| crystal | space group | case | method | result |
|---|---|---|---|---|
| Co2RhIr9 | P4/mmm | - | DFT (r2SCAN) | Co-site field-gradient asymmetry parameter 0.00 |
| MgHf2FeIr2Al2 | P-4m2 | - | DFT (r2SCAN) | Hf-site field-gradient asymmetry parameter 0.75 |
| LaGdOs2P2O2 | P4mm | - | DFT (r2SCAN) | Os-site field-gradient asymmetry parameter 0.04; magnitude of e²qQ/h at the Os site 480 MHz; frequency of the uppermost Os NQR line 240 MHz |
| rhodium iridium oxide RhIrO4 | Cmmm | - | DFT (r2SCAN) | Rh-site field-gradient asymmetry parameter 0.24; principal component of the electric field gradient at the iridium site -20.4 ×10²¹ V/m²; Ir-site field-gradient asymmetry parameter 0.79; magnitude of e²qQ/h at the Ir site 403 MHz; frequency of the uppermost Ir NQR line 221 MHz |
| FeIr2Pt intermetallic | P2/m | - | DFT (r2SCAN) | Fe-site field-gradient asymmetry parameter 0.13; principal component of the electric field gradient at the platinum site 5.89 ×10²¹ V/m²; Pt-site field-gradient asymmetry parameter 0.88 |
| CoPtAl2 | P4/mmm | - | DFT (r2SCAN) | Co-site field-gradient asymmetry parameter 0.00; principal component of the electric field gradient at the platinum site -9.93 ×10²¹ V/m²; Pt-site field-gradient asymmetry parameter 0.00 |
| (O2)FeF6 | P-1 | Mössbauer signal from 57Fe nuclei | r2SCAN+rVV10 | Fe-site field-gradient asymmetry parameter 0.22 |
| VRh2Pt intermetallic | P4/mmm | - | DFT (r2SCAN) | Rh-site field-gradient asymmetry parameter 0.28 |